When the reaction BuCCH → C6H10(HO)* (in which the surface's Si-O bond parts, with what it took from the surface in brackets; BuCCH = 1-hexyne) on amorphous SiO2 with 4.1 OH per 100 Å² of surface (1.45 nm² cell) is calculated with rev-vdW-DF2//r²SCAN+rVV10 (remark: not checked against measurements; one patch of a glass that a learned potential made; the slab has a lower form), the reaction energy from the separated reactants to the adsorbed products is -0.70 eV.
When the step in which adsorbed NH3 and adsorbed F react to give adsorbed NH2 and adsorbed HF on Mo(110) is calculated with r²SCAN+rVV10//rev-vdW-DF2 (remark: not checked against measurements), the reaction energy E_rxn, non-interacting separate adsorbates is 0.97 eV.